We ran HSE06 on r2SCAN geometries on an O atom (bonded to 1 In, 2 Ga and 1 Zn; to 1 In and 2 Ga without the defect; 3.89 Å from the defect) at interstitial H (charge +1; as a hydroxyl; nearest metals Ga at 2.3 Å, Zn at 2.6 Å, Zn at 2.8 Å, Ga at 3.3 Å and In at 3.5 Å) in low-density a-InGaZnO₄ (ρ = 5.24 g/cm³) (remark: such values missed their lab check; a learned potential made the glass) and found that its quadrupole coupling C_Q of ¹⁷O is 4.09 MHz.